Simulation summary

| Crystal | System | Theory | Remark | ΔZPE of sublimation [kJ/mol] |
|---|---|---|---|---|
| solid Ni(tBu-dad)2 | molecular crystal, space group P21/c | rev-vdW-DF2 | this method missed its lab check on differences between like compounds | -1.4 |
| crystalline FeMn₂(CO)₁₄ | molecular crystal, space group C2/m, 2 formula units per primitive cell | rev-vdW-DF2 | this method missed its lab check on differences between like compounds | -3.8 |